PBE0-D3(BJ)/SMD//B3LYP-D4 predicts that the aqueous cleavage of the Si-O bond of Si(CH3)3-OSi(OH)3 (a cluster model of a silylated oxide or low-k film) by H2O2 (keeping its O-O bond) (associative pathway, 3 additional explicit waters, etchant concentration 1 mol/L) (remark: this method missed its lab check; in ωB97M-V/SMD it lies below a neighboring minimum, so is no barrier from that side) has a Gibbs free energy of the first transition state (Si-O bond formation and 2 H transfers) relative to the separated reactants at 25 °C of 134.6 kJ mol⁻¹ and a Gibbs free energy of TS2 (Si–O bond cleavage with 2 H transfers) relative to the separated reactants at 25 °C of 135.4 kJ mol⁻¹.

HSE06-D3(BJ)//r²SCAN+rVV10 gives the reaction Si2H6(g) + H* → Si2H5* + H2(g) (exchange with a surface group; the molecule's Si atom gives one of its own H atoms to the leaving group, and takes the surface's) at a surface Si atom on H:Si(111) surface (1.15 nm² supercell) (remark: its k-points omit Γ, so the gap may be too wide) a calculated E_LUMO − E_HOMO of the thin slab before the step (surface states counted) of 1.68 eV, a highest occupied level of the slab relative to the vacuum level before the reaction of -5.24 eV, an E_LUMO of the slab vs. vacuum (before the step) of -3.56 eV, a calculated E_LUMO − E_HOMO of the thin slab in the TS configuration (surface states counted) of 1.68 eV, a calculated energy gap of the reacted thin slab including surface states once any gaseous product has left of 1.68 eV and an energy of the slab's highest occupied state with respect to vacuum after reaction and desorption of any gaseous byproduct of -5.24 eV.

HISS predicts that oxygen vacancy near the Al₂O₃/GaN(0001) interface (0.8 Å into the amorphous Al2O3 from interface 1, the Ga face, (0001), of GaN against Al2O3, total charge +2, reaction: H in the O vacancy + H on a nearby anion → the vacancy + H2) (remark: one path at one site in one model; not checked against measurements) has a forward barrier height of 1.85 eV, a barrier height for the reverse reaction of 0.60 eV and a reaction energy (negative = exothermic) of 1.25 eV.

RPBE//rev-vdW-DF2 gives the reaction W(OH)Cl4* → WOCl4* + H* on W(110) a transition-state energy relative to the adsorbed reactant of 0.74 eV.

r²SCAN+rVV10 gives an isolated slab with 6 metal-atom layers built from bulk antipolar Pbca ZrO₂ in the (001) orientation (hkl in the 10.1 × 5.3 × 5.1 Å cell setting, 2 H₂O/53 Å² adsorbed on each face) (remark: not checked against measurements) an ECoN in cation layer 1 from the surface (mean of both sides) of 5.6, an ECoN in cation layer 2 from the surface (mean of both sides) of 6.8 and an ECoN in cation layer 3 from the surface (mean of both sides) of 6.8.

r2SCAN meta-GGA gives germanium (Ge) [No. 227] ([210] tensile deformation with full transverse and shear relaxation) (remark: this method missed its lab check) an ideal tensile strength (first maximum of the true stress) of 13.9 GPa and an ideal strength to Young's modulus ratio of 0.115.

r²SCAN on r²SCAN+rVV10 geometries gives a Cl atom (bonded to Al and 2 Ni of the surface) of reacted SiMeCl3 (split into CH3Cl2Si (on Ni) and Cl (on Al and Ni)) on NiAl(110) (clean surface) (adsorbate coverage of 1.08 per nm²) (remark: other products may be lower) an initial-state Bader charge of Cl (no core hole) of -0.72 e, a q_Bader(Cl) with the core hole (hole charge included) of -0.13 e and a gain in QTAIM electron population of the adsorbate due to the core hole (exaggerates the charge transfer) of 0.48.

r²SCAN + T-matrix and Boltzmann transport gives substitutional B on the Zn site in IGZO (ZnInGaO₄) [No. 160] (orientationally averaged, ordered configuration, 1×10²⁰ cm⁻³ defects in the +1 charge state, without scattering by free carriers) (remark: this method missed its lab check on dopants that give free carriers; the defect's scattering is probably a little low; the real, disordered material conducts heat much less well) a lattice thermal conductivity (LTC) at T = 200 K of 31.6 W/mK, a lattice thermal conductivity (LTC) at T = 400 K of 14.5 W/mK and a lattice thermal conductivity (LTC) at T = 600 K of 9.61 W/mK.

optB88-vdW on rev-vdW-DF2 geometries predicts that an ordered monolayer of the phosphonic acid C6H7O3P (R-PO(OH)2 → RPO3* + H2, R = phenyl) on clean Cu(100) (coverage 5.26 molecules nm⁻², 2 per surface cell) (remark: not checked against measurements; noisy by about 0.05 eV) has a work function of the unfunctionalized surface of 4.83 eV.

LAK on r²SCAN geometries gives an In atom (neighbours O at 2.06, 2.14, 2.21 and 2.30 Å; H at 1.78 Å; nearest metal In at 3.14 Å; 1.78 Å from the defect) at an O vacancy holding one H (charge -1; as H on metal; the missing O was bonded to 3 In and 1 Zn; nearest metals In at 2.0 Å, In at 2.1 Å, Zn at 2.3 Å, In at 2.5 Å and Zn at 3.3 Å) in amorphous oxide with a metal composition of In:Ga:Zn = 2:1:1 (remark: such values missed their lab check, which had only other elements; a learned potential made the glass; it may ionize in a larger cell; metals trap two of the electrons, and in HSE06 such forms are almost never as stable as charge +1; includes a lasting rearrangement of the glass) a ¹¹⁵In C_Q of -413 MHz and an electric-field-gradient (EFG) asymmetry η of 0.59.

PBEsol on r²SCAN geometries predicts that an extra Mg atom in porous organosilicate glass (SiCOH) with two methyl groups to three Si (charge +2, Fermi level at mid-gap, mean over cells' lowest sites) (remark: not checked against measurements; the glass is a bond-switching model) has a solution energy relative to bulk Mg of 0.70 eV and a solution energy relative to a free Mg atom of -1.02 eV.

LAK on r²SCAN geometries predicts that a Ga atom (bonded to 4 O; 3.33 Å from the defect) at an O vacancy (charge 0; the missing O was bonded to 2 In and 2 Ga; nearest metals Ga at 1.8 Å, In at 1.9 Å, Ga at 2.2 Å, In at 2.7 Å and Ga at 3.3 Å) in amorphous In-Ga oxide (In:Ga = 3:1) (remark: such values missed their lab check; a learned potential made the glass; it may ionize in a larger cell) has a ⁷¹Ga quadrupole coupling constant (C_Q) of -10.5 MHz.

RPBE ΔSCF on r²SCAN+rVV10 geometries predicts that a Zr atom (bonded to 4 Cl, and to O and Ru of the surface) of intact adsorbed ZrCl4 on Ru(0001) with a quarter monolayer of atomic oxygen adsorbed at hcp hollows in a (2×2) arrangement (adsorbate coverage of 0.99 per nm²) (remark: not checked against measurements; less sure for a transition metal in a compound) has an E_B(Zr 3d5/2) + Φ(adsorbate-free surface) − E_B(Zr 3d5/2 of Zr bonded to 4 Cl in gas-phase ZrCl₄) of -3.24 eV.

transition-state theory on optB88-vdW//r²SCAN+rVV10 predicts that the reaction Zr(NMe2)4 → ZrC8H24N4* (in which the surface's N-Si bond parts; Zr(NMe2)4 = tetrakis(dimethylamido)zirconium) on NH₂/NH-terminated amorphous Si₃N₄ (4.3 NH₂/nm², 4.3 NH/nm²) (10 Pa gas pressure, 1.16 nm² cell) (remark: r2SCAN+rVV10 missed its lab check on sticking probabilities; its edge-sharing tetrahedra may be unusually reactive; one patch of a glass that a learned potential made; other bonds change too; the slab has a lower form; with estimated vibrations) has a base-10 logarithm of the per-site net rate in s⁻¹ at 150 °C, assuming no competing reactions of -6.8, a base-10 logarithm of the per-site net rate in s⁻¹ at 250 °C, assuming no competing reactions of -6.7, a base-10 logarithm of the per-site net rate in s⁻¹ at 350 °C, assuming no competing reactions of -6.7 and a base-10 logarithm of the per-site net rate in s⁻¹ at 450 °C, assuming no competing reactions of -6.6.

ωB97X-D3(BJ) gives gaseous RuO2I⁻ (singlet, anion of: iododioxoruthenium) a Hirshfeld charge on Ru of 0.30 e, a Hirshfeld charge on each O atom of -0.44 e and a Hirshfeld charge on I of -0.42 e.

RPBE ΔSCF on r²SCAN+rVV10 geometries gives an O atom (bonded to C and Zn; one of 4 alike) of gaseous bis(acetylacetonato)zinc (Zn(acac)2) (molecule in isolation) (remark: its lab check passed, but lacked some of these elements) an O 1s BE (vs. E_vac, one-point calibration to experiment) of 537.02 eV and an O 1s binding energy shift relative to O bonded to 2 H in gas-phase H₂O of -2.88 eV.